low-cristobalite SiO2(101) with 4.9 single silanol groups per square nanometre, reaction O-V(NMe2)3* → O-V(NMe2)(NMeCH2)* + HNMe2 (hydrogen transfer between ligands; following O-H* + V(NMe2)4 → O-V(NMe2)3* + HNMe2; the grafted V is bonded to one O of the surface), slab model with a 1.63 nm² lateral cell / transition-state theory on ωB97M-V//r2SCAN+rVV10 (remark: not checked against measurements; the reference surface isn't in its lowest form) / log10 k (s⁻¹) for barrier crossing from the initial state of the path, 100 °C -10.0 / log10 k (s⁻¹) for barrier crossing from the initial state of the path, 200 °C -5.3 / log10 k (s⁻¹) for barrier crossing from the initial state of the path, 300 °C -2.1 / log10 k (s⁻¹) for barrier crossing from the initial state of the path, 400 °C 0.1